Computed values

[HSE06] calcite-type indium(III) borate (R-3c): calculated band gap = 4.8 eV; vs experiment: band gap = 5.3 eV (calcite type, powder)
[r2SCAN] cubic sodium tetrathiovanadate (I-43m): mass density = 2.37 g/cc, formation energy with respect to competing phases = 35 meV/atom, cohesive energy per atom = 3.68 eV atom⁻¹
[r2SCAN] orthorhombic ThNiSi2 (Cmcm): ω_max(Γ) without LO-TO splitting = 380 cm-1, frequency of the lowest-lying optical mode = 86 cm-1, rms vibrational wavenumber = 233 cm-1
[HSE06] trigonal YCuAsI (P-3m1): calculated smallest direct gap = 2.18 eV, mass density = 5.35 g/cc, formation energy with respect to competing phases = -6 meV/atom
[a calculation of effective masses (r2SCAN on HSE06+D3's structure, without spin-orbit coupling)] MoTe2 (P63/mmc): effective hole mass mh* along the direction of smallest mass = 1.01 m_0, largest principal effective mass of holes = 2.35 m_0, separation ΔE between the top valence band and the next lower band at the hole band edge = 0.18 eV, minimum energy separation to the next conduction band for states near the CBM = 0.66 eV, minimum VB1–VB2 splitting over states near the VBM = 0.00 eV
[r2SCAN+rVV10, for the best-conducting or the mean polarisation] Y3H4Cl2 (P-3m1): interband onset energy (interband ε₂ = 1, best-conducting or average polarisation) = 0.69 eV, lowest plasmon energy ħω_p (highest-conductivity or averaged polarization) = 12.67 eV
[r2SCAN] orthorhombic MgOsB4 (Pbam): mass density = 7.54 g/cc, formation energy with respect to competing phases = 55 meV/atom, cohesive energy per atom = 5.96 eV atom⁻¹, electronic density of states at the Fermi level N(EF) = 0.27 per eV per atom
[r2SCAN] hexagonal Ba6AuInN2 (P-6m2): RMS Fermi velocity vF,rms = 3.00 10⁵ m/s
[r2SCAN+D4] NbO2I2 (P-1): mass density = 5.33 g/cc, formation energy with respect to competing phases = 46 meV/atom
[r2SCAN] cubic Pa3HfCo4Sn4 (P-43m): bulk resistivity at room temperature = 107 μΩ·cm
[r2SCAN] tetragonal zinc diphosphide: E_f = -0.3 eV atom⁻¹; vs experiment: formation enthalpy = -101.7 kJ/mol (tetragonal, 298 K)
[r2SCAN+rVV10] orthorhombic tin(II) bromide iodide (Pnma): E_f = -0.7 eV atom⁻¹
[r2SCAN] rhombohedral Na3La3Sn2Se8 (R3m): electron effective mass m* = 0.37 m_0
[r2SCAN] tetragonal Sr2TiGeN4 (P4mm): calculated smallest direct gap = 0.82 eV
[PBEsol] tetragonal NiPtZn2 (I4/mmm): 300 K nanowire resistivity for a square cross section 8 nm on a side = 10.7 μΩ·cm
[r2SCAN] monoclinic sodium wolframate (C2/c): magnetization M = 0.0 μ_B/atom